First-principles data

Calculations on the Rh2Zn(001) surface (I4/mmm, No. 139) (21.9 Å thick film) with DFT (PBEsol) yield an E_vac − EF of 5.23 eV.
With PET-OMat-S (machine-learned potential), we obtain for the YbPb(101) surface (P4/mmm, No. 123) (5.5 Å thick film) (remark: doubtful) a γ_surf of 0.57 J m-2.
With DFT (PBEsol), we obtain for the (100) surface of CoVO4 (C2/m) (11.0 Å film) an E_vac − E_CBM of 7.32 eV.
With r2SCAN meta-GGA, we obtain for the (010) surface of RbKSe5 (Cm) (21.0 Å film) a γ_surf of 0.26 J m-2.